Calculated properties

formula  space group  system  method  remark  result
manganese gallium oxide(100) surface  Fd$\bar{3}$m  terminated by half a layer of Mn, with 2 O beneath  r²SCAN+U  -  E$_{surf}$ 1.31 J m⁻²
strontium metasilicate  P$\bar{1}$  interstitial Sr (Sr$_{\mathrm{i}}$), in the growth that favours it most  r²SCAN with HSE06 band edges  further charges may be stable  ΔE$_{f}$(q = +2) with the Fermi energy at the VBM -4.60 eV; ΔE$_{f}$(q = +1) with the Fermi energy at the VBM 0.13 eV; ΔE$_{f}$(q = 0) with the Fermi energy at the VBM 5.84 eV
Ba$_{4}$Pt(10$\bar{1}$) surface  P2/m  Ba-terminated, with Ba beneath  r²SCAN+rVV10  -  mean in-plane tensile surface stress 0.4 N/m
LuMnRh2  Fm-3m  -  r2SCAN meta-GGA  -  shortest Lu–Rh bond length 2.76 Å; shortest Mn–Rh bond length 2.76 Å
Sc$_{3}$ZrAl$_{8}$(0001) surface  R3m  Sc-terminated, with Al, Sc, 3 Al and Sc beneath  r2SCAN meta-GGA  -  work function Φ 3.59 eV
Ba2AsSe3Br  Pnma  interstitial H  r²SCAN+rVV10 with HSE06 band edges  -  number of singly occupied orbitals in the +1 charge state 0.00; number of singly occupied orbitals in the 0 charge state 1; number of singly occupied orbitals in the -1 charge state 0.00
indium gallium zinc oxide  P2/m  pair made of N replacing O and a Ga vacancy (N$_{\mathrm{O}}$–V$_{\mathrm{Ga}}$), an ordered alloy  HSE06 hybrid DFT  the host may rearrange around N_O–v_Ga(+2)  metastable (+3/+2) triple donor level above the valence band 0.36 eV; metastable (+3/+2) triple donor level below the conduction band 2.62 eV
Ge(TeO$_{3}$)$_{2}$  P2$_{1}$/c  O vacancy (V$_{\mathrm{O}}$), site 4e at 0.19 0.09 0.24  HSE06 hybrid DFT  -  (+2/+1) double donor level above the valence band 2.28 eV; (+2/+1) double donor level below the conduction band 3.09 eV; (+1/0) donor level above the valence band 2.45 eV; (+1/0) donor level below the conduction band 2.93 eV
Na$_{4}$Ag$_{2}$BiP  Amm2  neutral P vacancy (V$_{\mathrm{P}}$), P-rich  r2SCAN meta-GGA  -  E$_{f}$ 2.26 eV
CaSiN2  Pbca  interstitial Si, in the growth that favours it most  r²SCAN with HSE06 band edges  -  ΔE$_{f}$(q = -3) with the Fermi energy at the VBM 16.74 eV; ΔE$_{f}$(q = -4) with the Fermi energy at the VBM 21.05 eV
Pb3SI3Br  P21/m  (100) surface, ending in I over I and Pb, from the bulk band edges  HSE06 hybrid DFT  -  ionization potential 6.59 eV
dicalcium diborate  P2$_{1}$/c  neutral O vacancy (V$_{\mathrm{O}}$), site 4e at 0.47 0.55 0.6, O-rich  r2SCAN meta-GGA  -  E$_{f}$ 5.94 eV
wurtz-stannite Cu$_{2}$HgSiS$_{4}$  -  Ni replacing Cu (Ni$_{\mathrm{Cu}}$)  DD-RSH-CAM  -  (+1/0) donor level above the valence band 1.93 eV; (+1/0) donor level below the conduction band 0.22 eV
huntite-type cerium scandium borate(10$\bar{1}$1) surface  -  O-terminated, with O and B beneath, from the bulk band edges  HSE06 hybrid DFT  -  ionization potential 6.41 eV
Gd2WO6  P212121  (001) surface, ending in O over O, O and W, from the bulk band edges  HSE06 hybrid DFT  -  ionization potential 8.71 eV
BaLu$_{2}$O$_{4}$  Pnma  Ce replacing Lu (Ce$_{\mathrm{Lu}}$), site 4c at 0.07 0.25 0.39  r²SCAN with HSE06 band edges  further charges may be stable  free-to-bound emission linewidth at 300 K (hole capture in charge state 0) 0.62 eV
CaPd$_{5}$P$_{2}$(001) surface  Immm  CaPd-terminated, with 2 Pd beneath and, on the other side, terminated by 2 Pd, with 2 P beneath  r2SCAN meta-GGA  -  mean surface energy γ 1.18 J m⁻²; mean surface stress (f$_{xx}$ + f$_{yy}$)/2 (tension positive) 0.8 N/m
ZnSnP$_{14}$  Pnma  As replacing P (As$_{\mathrm{P}}$), site 8d at 0.14 0.05 0.12, in the growth that favours it most  r²SCAN with HSE06 band edges  -  ΔE$_{f}$(q = 0) with the Fermi energy at the VBM 0.10 eV
monoclinic HfO2  P21/c  Sc on Hf's site next to Sc on Hf's site  PBE0  the host may rearrange around Sc_Hf–Sc_Hf(+1); the host may rearrange around Sc_Hf(+1)  binding energy of the complex ((Sc$_{\mathrm{Hf}}$–Sc$_{\mathrm{Hf}}$)$^{+1}$ formed from Sc$_{\mathrm{Hf}}^{0}$ + Sc$_{\mathrm{Hf}}^{+1}$, positive = bound) 1.41 eV
α-ZrSi  Pnma  dilute Co solute  r2SCAN meta-GGA  it replaces Si; with a chemical potential of -1.24 eV for the replaced atom  ΔH$_{sol}$ (elemental solute reference) 0.18 eV
gallium sesquitelluride  Cc  F replacing Te (F$_{\mathrm{Te}}$), site 4a at 0.13 0.42 0.36  r²SCAN+rVV10 with HSE06 band edges  -  (+1/-1) transition level above the valence band 0.57 eV; (+1/-1) transition level below the conduction band 0.78 eV
hexagonal-diamond germanium  -  -  r²SCAN with HSE06 band edges  -  p-type doping limit above the VBM -1.72 eV; n-type doping limit below the CBM -0.68 eV
In$_{7}$GaP$_{8}$  F$\bar{4}$3m  P on the In site (P$_{\mathrm{In}}$), site 4a at 0 0 0  r²SCAN+rVV10 with HSE06 band edges  further charges may be stable  (+2/+1) double donor level above the valence band 0.92 eV; (+2/+1) double donor level below the conduction band 0.49 eV; (+1/0) donor level above the valence band 1.16 eV; (+1/0) donor level below the conduction band 0.25 eV
PuHBrCl  R3m  -  HSE06 hybrid DFT  -  theoretical 1L band gap 3.24 eV
MgBeSi$_{2}$P$_{4}$  I$\bar{4}$  C replacing P (C$_{\mathrm{P}}$)  r²SCAN with HSE06 band edges  further charges may be stable  (0/-1) acceptor level above the valence band 0.26 eV; (0/-1) acceptor level below the conduction band 1.71 eV
manganese(II) metasilicate clinopyroxene(100) surface  -  terminated by half a layer of Mn, with 2 O, O and Si beneath, from the bulk band edges  HSE06 hybrid DFT  -  electron affinity (EA) 0.45 eV
wurtzite gallium mononitride  -  pair made of Fe replacing Ga and Ge replacing Ga (Fe$_{\mathrm{Ga}}$–Ge$_{\mathrm{Ga}}$)  HSE06 hybrid DFT  -  binding energy of the complex (Fermi level at the valence band maximum, positive = bound) 0.01 eV; binding energy of the complex (Fermi level in the middle of the gap, positive = bound) 0.01 eV; binding energy of the complex (Fermi level at the conduction band minimum, positive = bound) 0.55 eV; binding energy of the complex (neutral defects, positive = bound) 0.99 eV
γ-tellurium(IV) oxide  -  Nb replacing Te (Nb$_{\mathrm{Te}}$)  r²SCAN with HSE06 band edges  further charges may be stable  0–0 transition energy for hole capture starting from charge state -1 2.26 eV; relaxation energy for hole capture in charge state -1 1.12 eV; luminescence band maximum for radiative capture of a hole by the defect with charge -1 1.14 eV; free-to-bound emission linewidth at 300 K (hole capture in charge state -1) 0.61 eV
half-Heusler TbNiSb(110) surface  F$\bar{4}$3m  TbNiSb-terminated, with TbNiSb beneath  r2SCAN meta-GGA  -  E$_{surf}$ 1.37 J m⁻²
AgAsS(010) surface  Pnma  terminated by half a layer of AgAsS, with AgAsS beneath  r2SCAN meta-GGA  -  mean in-plane tensile surface stress 0.5 N/m
CdBe$_{4}$Te$_{5}$(1110) surface  I$\bar{4}$m2  Te-terminated, with CdBe$_{4}$Te$_{3}$ beneath, from the bulk band edges  r²SCAN+rVV10  -  ionization potential 5.21 eV
alpha-quartz germanium(IV) oxide  P3$_{1}$21  Ge vacancy (V$_{\mathrm{Ge}}$)  HSE06 hybrid DFT  v_Ge can rearrange into a lower defect  metastable (0/-1) acceptor level above the valence band 3.72 eV; metastable (0/-1) acceptor level below the conduction band 1.75 eV; metastable (-1/-2) double acceptor level above the valence band 3.33 eV; metastable (-1/-2) double acceptor level below the conduction band 2.13 eV; metastable (-2/-3) triple acceptor level above the valence band 4.99 eV; metastable (-2/-3) triple acceptor level below the conduction band 0.48 eV